Simulation summary

* hexagonal Ti5Mg (P-6m2), at 10 GPa: DFT (PBEsol) (remark: without LO-TO splitting) maximum zone-center phonon frequency (no LO-TO splitting) 318 1/cm
* SnC3Si6 (Cm): PET-OMAD-S (machine-learned potential) Θ_D (elastic) 605.3 K
* FeNi3Al4 (P4/mmm), +2.4% biaxial strain in the (100) plane: r2SCAN meta-GGA lowest zone-center optical phonon frequency (negative if imaginary) 120.6 1/cm
* rhombohedral Cd3Mg2S4Se (R3m): HSE06 hybrid DFT lowest zone-center optical phonon frequency (negative if imaginary) 29.36 1/cm
* trigonal Nb2SrBa3O9 (P-3m1), -2.4% biaxial strain in the (0001) plane: GLLB-SC calculated band-gap energy 5.75 eV
* tetragonal TiSiO4 (I-4), +1.5% biaxial strain in the (001) plane: HSE06 hybrid DFT calculated E_g^dir 6.026 eV
* Cd2Hg2ZnS5 (R3m): DD-RSH-CAM calculated band-gap energy 1.45 eV
* orthorhombic Pd3Na2O4 (Immm), -2% uniaxial strain along [001]: BLYP strain energy 1.656 meV atom⁻¹, tension-positive uniaxial stress -2.076 GPa
* W8Hg (I4/mmm), +1.2% uniaxial strain along [001]: HSE06 hybrid DFT mean atomic volume 16.4 A^3/atom
* tetragonal ULi3O4 (I4/mmm), +1% uniaxial strain along [100]: PBEsol+SOC net spin moment 0.10 μ_B/atom
* cubic Co2W (Fd-3m): PBEsol+SOC net spin moment 0.29 μ_B/atom
* Cs2RbGaF6 (C2/m): PET-MAD-S 1.6+D3(BJ) (machine-learned potential) transverse sound velocity v_t of the polycrystalline aggregate 1.929 km s⁻¹, Θ_D (elastic) 241.3 K